First-principles data

gaseous SiH2(NCO), name: dihydrido(isocyanato)silicon by ωB97X-D3(BJ) → ZPE 0.797 eV, lowest harmonic vibrational frequency 46 cm-1, highest harmonic vibrational frequency 2398 cm-1
gaseous Si(SiH3)⁺, singlet, cation of: (silyl)silicon by ωB97X-D3(BJ) → ZPE 0.647 eV, lowest harmonic vibrational frequency 285 cm-1, highest harmonic vibrational frequency 2281 cm-1
gaseous AsCl2(NEt2)⁻, doublet, anion of: dichloro(diethylamino)arsine by ωB97X-D3(BJ) → ZPE 3.849 eV
gaseous GeMe(OMe)⁻, doublet, anion of: methoxo(methyl)germanium by ωB97X-D3(BJ) → ZPE 2.066 eV
gaseous BiH3⁻, doublet, anion of: bismuth trihydride by ωB97X-D3(BJ) (remark: the ion is at best metastable) → ZPE 0.344 eV
gaseous PH2(SiH3)⁺, doublet, cation of: (silyl)phosphine by ωB97X-D3(BJ) → ZPE 1.138 eV, lowest harmonic vibrational frequency 113 cm-1, highest harmonic vibrational frequency 2560 cm-1
gaseous MoO2Cl2(NHMe2), name: dichloro(dimethylamine)dioxomolybdenum by ωB97X-D3(BJ) → ZPE 2.910 eV
gaseous CCl2Br, name: bromodichloromethyl radical by ωB97X-D3(BJ) → ZPE 0.188 eV
gaseous Mo(MeCp)2⁻, doublet, anion of: bis(methylcyclopentadienyl)molybdenum by ωB97X-D3(BJ) → ZPE 5.996 eV
gaseous GeEtCl3⁻, doublet, anion of: trichloro(ethyl)germane by ωB97X-D3(BJ) → ZPE 1.873 eV
gaseous GaMe2(NMe3), name: dimethyl(trimethylamine)gallium by ωB97X-D3(BJ) → ZPE 5.313 eV
gaseous Si(NHMe)⁺, singlet, cation of: (methylamido)silicon by ωB97X-D3(BJ) → ZPE 1.484 eV, lowest harmonic vibrational frequency 143 cm-1, highest harmonic vibrational frequency 3538 cm-1
gaseous MnO3⁺, triplet, rearranged, cation of: manganese trioxide by ωB97X-D3(BJ) → ZPE 0.200 eV
gaseous GaF3(PMe3)⁺, doublet, in loosely held pieces, cation of: trifluoro(trimethylphosphine)gallium by ωB97X-D3(BJ) → ZPE 3.273 eV
gaseous Mo(EtCp)(CO)(NO)⁻, doublet, anion of: carbonyl(ethylcyclopentadienyl)(nitrosyl)molybdenum by ωB97X-D3(BJ) → ZPE 4.269 eV
gaseous Ru(PhEt)(dmbd), name: (2,3-dimethylbutadiene)(ethylbenzene)ruthenium by ωB97X-D3(BJ) → ZPE 8.315 eV
gaseous HfF4(thf)⁻, doublet, anion of: tetrafluoro(tetrahydrofuran)hafnium by ωB97X-D3(BJ) (remark: the ion is at best metastable) → ZPE 3.449 eV
gaseous SeCl4⁻, doublet, anion of: selenium tetrachloride by ωB97X-D3(BJ) → ZPE 0.111 eV, lowest harmonic vibrational frequency 37 cm-1, highest harmonic vibrational frequency 321 cm-1
gaseous SiH2(AsH3), name: (arsine)dihydridosilicon by ωB97X-D3(BJ) → ZPE 1.092 eV, lowest harmonic vibrational frequency 157 cm-1, highest harmonic vibrational frequency 2343 cm-1
gaseous Si(SiH3)3⁺, singlet, cation of: tris(silyl)silicon by ωB97X-D3(BJ) → ZPE 2.059 eV
gaseous FeH(CO)2⁺, triplet, cation of: dicarbonylhydridoiron by ωB97X-D3(BJ) (remark: a ground state's spin is unsure; a structure keeps a stray imaginary mode) → ZPE 0.574 eV, highest harmonic vibrational frequency 2324 cm-1
gaseous AlH3(OH2)⁺, doublet, cation of: aquatrihydridoaluminium by ωB97X-D3(BJ) → ZPE 1.171 eV, lowest harmonic vibrational frequency 250 cm-1, highest harmonic vibrational frequency 3822 cm-1
gaseous GeH(NMe2)2, name: bis(dimethylamido)hydridogermanium by ωB97X-D3(BJ) → ZPE 4.686 eV
gaseous BCl2(NSi2H6)⁻, doublet, anion of: dichloro(disilylamino)borane by ωB97X-D3(BJ) (remark: the ion is at best metastable) → ZPE 1.703 eV
gaseous TaCl5(AsH3), name: (arsine)pentachlorotantalum by ωB97X-D3(BJ) → ZPE 0.875 eV
gaseous LaMe⁺, doublet, cation of: methyllanthanum by ωB97X-D3(BJ) → ZPE 0.861 eV, highest harmonic vibrational frequency 3100 cm-1
gaseous [CuH]2, name: copper monohydride dimer by ωB97X-D3(BJ) → ZPE 0.351 eV
gaseous BCl2I⁻, doublet, anion of: dichloroiodoborane by ωB97X-D3(BJ) → ZPE 0.149 eV
gaseous Rh(NH2)(OAc)2⁻, doublet, rearranged, anion of: bis(acetato)(amido)rhodium by ωB97X-D3(BJ) → ZPE 3.485 eV
gaseous InO2⁺, singlet, cation of: indium dioxide by ωB97X-D3(BJ) (remark: a ground state's spin is unsure) → ZPE 0.101 eV
gaseous GeMe3⁻, singlet, anion of: trimethylgermanium by ωB97X-D3(BJ) → ZPE 2.902 eV
gaseous Sb(SiH3)3, name: tris(silyl)antimony by ωB97X-D3(BJ) → ZPE 2.078 eV